DFT results

tetragonal Ta$_3$Ge (I$\bar{4}$, #82) / r2SCAN meta-GGA / crystallographic density D$_x$: 14.79 g cm⁻³ / energy relative to competing phases: 19 meV/atom / E$_{coh}$ per atom: 7.25 eV per atom / electronic DOS g(E$_F$): 0.61 per eV per atom; vs measured: density = 14.83 g/cm³ (Fe3P type, X-ray density, X-ray powder diffraction)
orthorhombic Ba$_2$BiInSe$_5$ (Cmc2$_1$, #36) / r2SCAN+rVV10 / net spin moment: 0.0 Bohr magnetons per atom
(130)-oriented orthorhombic Ti$_3$GaO surface (Cmcm, #63) / r2SCAN meta-GGA / F adsorption energy (r2SCAN): -2.788 eV
trigonal HfZrN (P$\bar{3}$m1, #164), neutral N vacancy defect, N-rich conditions / r2SCAN meta-GGA / energy of formation: 4.0 eV